We ran HSE06+D3(BJ) on an O vacancy near the interface of amorphous Al2O3 on monolayer WSe2 (2.5 Å into the amorphous Al2O3 from interface 2, at a site bonded to 3 Al) (remark: one site in one model; a metastable level; not converged with the cell's size; a lower structure may be missing; this method missed its lab check) and found that its ε(+2/+1) − E_VBM (monolayer WSe2) is 1.00 eV, its ε(+2/+1) below the CBM of monolayer WSe2 is 0.75 eV, its Fermi level above the amorphous Al2O3 VBM at which charge states +2 and +1 have equal formation energy is 3.25 eV and its E_C − E_t (+2/+1, a-Al2O3) is 2.19 eV.